Simulation summary

hybrid DFT (HSE06) predicts that EuMnO₃ (europium manganite) (Pnma) has a formation enthalpy of -2.48 eV per atom.

vdW-DF-cx gives A15 V₃Sn a formation enthalpy of -0.10 eV per atom. In the lab, it shows a formation enthalpy of -66.9 kJ/mol (cubic, 298 K).

r²SCANh gives EuIn₂As₂ (P6₃/mmc) a formation enthalpy of -0.83 eV per atom.

optB86b-vdW predicts that LaSbS₂Br₂ (P2₁/c) has a formation enthalpy of -1.38 eV per atom.

r²SCAN+D3 gives RbInS2 (C2/c) a formation enthalpy of -1.19 eV per atom.

optB88-vdW gives melilite-type dicalcium magnesium disilicate a formation enthalpy of -3.21 eV per atom. Experiment gives it a formation enthalpy of -3864.8 kJ/mol (akermanite, 298.15 K).

r²SCAN+D3 predicts that wurtz-kesterite Li₂ZnSnSe₄ has a formation enthalpy of -0.95 eV per atom.

r²SCAN+D3 predicts that NaCl-type neodymium nitride has a formation enthalpy of -1.65 eV per atom. In the lab, it shows a formation enthalpy of -327 kJ/mol (rock salt).